Simulation summary

Fe<sub>4</sub>CoB<sub>2</sub>Si (#69), P substitutional on B (PB), 1 in 8; HSE06 hybrid DFT (remark: doubtful: it includes the strain energy of another functional's geometry); energy of substitution: -0.13 eV
Pd2Au2Al (I4/mmm), In substituting for Al, 1 in 5; DFT (PBEsol); energy of substitution: 1.36 eV
BaInP (#62), Se substitutional on P (SeP), 1 in 8; DFT-LDA (remark: doubtful: it includes the strain energy of another functional's geometry); energy of substitution: -0.82 eV
CaCrF<sub>5</sub> (#15), Lu substitutional on Ca (LuCa), 1 in 4; OFR2 (remark: doubtful: it includes the strain energy of another functional's geometry); energy of substitution: -0.25 eV